Crystal & Space group & System & Functional & Remark & Result \\
\hline
Si(100)-(2×1)-H phase with all dimers doubly occupied as H–Si–Si–H & - & band of the scissor of CH2 bonded to C and N (mixed with the antisymmetric deformation of CH3 bonded to C; antisymmetric deformation of CH3 bonded to N; 2 modes per cell) at the reacting site after the step Si-H* + Hf(NEtMe)4 → Si-Hf(NEtMe)3* + HNEtMe, computational cell 1.2 nm² in area & r²SCAN+rVV10 & the product may have lower forms & harmonic wavenumber (intensity-weighted mean) 1482 cm-1; harmonic wavenumber with D in place of H 1089 cm-1 \\
otherwise H-terminated Ge(110) & - & band of the rock of PH2 bonded to Ge (one mode per cell) at the reacting site after the step PH3(g) → PH2* + H* (at two bonded surface atoms (bare Ge and bare Ge)), computational cell 1.4 nm² in area & DFT-PBEsol & the product may have lower forms & harmonic wavenumber 643 cm-1 \\
bare monoclinic HfO₂ (1̄11) slab & - & band of the antisymmetric deformation of CH3 bonded to N (mixed with the umbrella of CH3 bonded to N; the higher in wavenumber of 2 such; 2 modes per cell) at the reacting site after the step SiMe3(NMe2) → SiMe3* + NMe2*, computational cell 1.3 nm² in area & rev-vdW-DF2 & such values missed their lab check in r2SCAN+rVV10; the product may have lower forms & harmonic wavenumber (intensity-weighted mean) 1479 cm-1 \\
alpha-quartz SiO2 & P3221 & B on Si's site next to interstitial Na, charge +1, C1 symmetry, local vibrational mode: the 2nd highest of 4 & DFT (r2SCAN) & its lab check passed, but had no case like this; may lie within the host's longitudinal optical band & harmonic wavenumber 1296 cm-1; harmonic wavenumber (¹⁰B in place of ¹¹B at the defect's B) 1325 cm-1; harmonic wavenumber (¹⁸O in place of ¹⁶O at an O 1.36 Å from the defect's B) 1281 cm-1 \\
4H-SiC & - & B replacing C adjacent to F replacing C, 4H polytype, charge +2, Cs symmetry, local vibrational mode: the 2nd highest of 2, in a phonon gap & RPBE at r²SCAN's lattice & its lab check passed, but had no case like this & harmonic wavenumber 714 cm-1 \\
β-Si3N4(0001) with 6.0 NH2 and 6.0 NH per nm² & - & gain peak (mostly the bend of NH bonded to Hf and Si) in the infrared difference spectrum (after less before, reacting groups only, field normal to the surface, 20 cm-1 line width) of the step N-H* + HfCp(NMe2)3 → N-Hf(C5H5)(NMe2)2* + HNMe2, 1.5 nm² cell & r²SCAN+rVV10 & such values missed their lab check in r2SCAN+rVV10; the product may have lower forms & harmonic wavenumber 1121 cm-1 \\
AlN(10-10), with one NH2 on each top Al and one H on each top N & - & band of the bend of NH bonded to three Al (the higher in wavenumber of 2 such; 2 modes per cell) at the reacting site before the step N-H* + HfCl4 → N-HfCl3* + HCl, 0.9 nm² cell & r²SCAN+rVV10 & - & harmonic wavenumber (intensity-weighted mean) 1000 cm-1; harmonic wavenumber with D in place of H 767 cm-1 \\
α-Al2O3 & R-3c & C on Al's site next to C on Al's site, charge -4, C1 symmetry, local vibrational mode: the 3rd highest of 5, mainly a stretch of O-C & DFT (r2SCAN) & its lab check passed, but had no case like this & harmonic wavenumber 1126 cm-1; harmonic wavenumber (¹³C in place of ¹²C at both of the defect's C) 1102 cm-1; harmonic wavenumber (¹⁸O in place of ¹⁶O at an O 1.36 Å from the defect's C) 1107 cm-1 \\
gaseous CrOF2⁺ & - & doublet, cation of: difluorooxochromium & ωB97X-D3(BJ) & - & harmonic wavenumber (mode 1 of 6 in ascending order) 181 cm-1; harmonic wavenumber (mode 2 of 6 in ascending order) 270 cm-1; harmonic wavenumber (mode 3 of 6 in ascending order) 304 cm-1; harmonic wavenumber (mode 4 of 6 in ascending order) 837 cm-1; harmonic wavenumber (mode 5 of 6 in ascending order) 900 cm-1; harmonic wavenumber (mode 6 of 6 in ascending order) 1212 cm-1 \\